Computed values

formula & space group & functional & modulus of elasticity in shear [GPa] & elastic modulus [GPa] \\
\hline
GeNbSe6 & P-1 & r2SCAN+rVV10 & 19 & 48 \\